With HSE06 hybrid DFT, we obtain for O on N's site next to S on N's site in wurtzite AlN [P63mc] (charge +1, spin 1/2, about C1 symmetry, nucleus: Al with 4 N at 1.87 to 1.89 Å, 5.01 Å from the atom with the most spin) (remark: this charge is never the stable one; the isotropic part lacks core polarization) an isotropic hyperfine parameter a for ²⁷Al of 31.9 MHz and a ²⁷Al dipolar hyperfine coupling b (A∥ = a_iso + 2b) of 1.80 MHz.
Calculations on F on O's site next to Y on Al's site in α-Al2O3 [R-3c] (charge 0, spin 1/2, about C1 symmetry, nucleus: Al with 6 O at 1.85 to 1.98 Å, 5.41 Å from the atom with the most spin) with DD-PBE0 on HSE06 geometries (remark: this charge is never the stable one; the isotropic part lacks core polarization) yield an isotropic hyperfine parameter a for ²⁷Al of 21.0 MHz and a ²⁷Al dipolar hyperfine coupling b (A∥ = a_iso + 2b) of 1.16 MHz.